Computed values

formula, symmetry, method, total magnetic moment per atom [μ_B/atom]
VLiF3, R-3, LDA+U, 0.00